formula & space group & theory & remark & magnetization M [Bohr magnetons per atom] & measured \\
\hline
AsPtPu & #194 & r2SCAN meta-GGA & - & 0.00 & - \\
NbRu$_{2}$Ti & #166 & DFT (PBE) & - & 0.00 & - \\
BaO$_{6}$RaTh$_{2}$ & #31 & HSE06 hybrid DFT & - & 0.00 & - \\
CsCaFe4As4 & P4/mmm & r2SCAN meta-GGA & - & 0.00 & - \\
Mn2Fe2SiP & P-6 & r2SCAN meta-GGA & - & 1.53 & - \\
BaF$_{2}$ & #180 & DFT (PBE) & - & 0.00 & - \\
FeO$_{3}$Rh & #161 & r2SCAN+U & - & 0.00 & - \\
Th4U3Tc3 & P63mc & r2SCAN meta-GGA & the magnetic order is undecided & 0.00 & - \\
HfO$_{3}$Sn & #62 & r2SCAN meta-GGA & - & 0.00 & - \\
Be$_{4}$Ni$_{3}$ & #148 & DFT (PBEsol) & - & 0.00 & - \\
CoKO$_{8}$Pt$_{3}$ & #166 & r2SCAN meta-GGA & - & 0.00 & - \\
Sr₃AsBr₃ & Pm3̄m & DFT (PBE) & - & 0.00 & - \\
Sr2MgCd & Fm-3m & r2SCAN meta-GGA & - & 0.00 & - \\
Ge$_{3}$IrLi$_{6}$O$_{12}$ & #1 & r2SCAN meta-GGA & - & 0.00 & - \\
Y3FeNi2Al3 & P-62m & r2SCAN meta-GGA & - & 0.00 & - \\
Cs$_{3}$HgI$_{5}$ & #140 & DFT (PBE) & - & 0.00 & - \\
Ni$_{3}$O$_{6}$Os & #146 & r2SCAN meta-GGA & - & 0.00 & - \\
VO(AsO4) & P1 & r2SCAN+U & - & 0.00 & - \\
Fe$_{3}$O$_{4}$ & #12 & r2SCAN+U & - & 0.00 & Fe3O4 (spinel, Fd-3m): saturation moment per atom 0.6 μB \\
CdHfO$_{3}$ & #140 & r2SCANh & - & 0.00 & - \\
PoSr$_{2}$Te$_{4}$ & #65 & r2SCAN+rVV10 & - & 0.00 & - \\
CsI$_{3}$Mn & #194 & r2SCAN+U & - & 0.00 & - \\
As$_{3}$Mn$_{3}$NaZn & #166 & r2SCAN meta-GGA & the magnetic order is undecided & 0.01 & - \\
SSn & #198 & DFT (PBE) & - & 0.00 & - \\
Ta5SnSi2 & Fmmm & r2SCAN meta-GGA & - & 0.00 & - \\
H$_{6}$NaTa & #125 & DFT (PBE) & - & 0.00 & - \\
BrCl$_{3}$CrRb$_{2}$ & #41 & r2SCAN+U+rVV10 & the magnetic order is undecided & 0.57 & - \\
F$_{13}$Fe$_{4}$Rb$_{3}$ & #139 & r2SCAN meta-GGA & - & 0.00 & - \\
Hg$_{5}$Sm$_{3}$ & #189 & r2SCAN meta-GGA & 4f moments left out & 0.00 & - \\
CuGa$_{4}$Mn & #131 & r2SCAN meta-GGA & - & 0.00 & - \\
KO$_{5}$TaTi & #12 & r2SCAN meta-GGA & - & 0.00 & - \\
MoO$_{4}$P & #63 & HSE06 hybrid DFT & - & 0.00 & - \\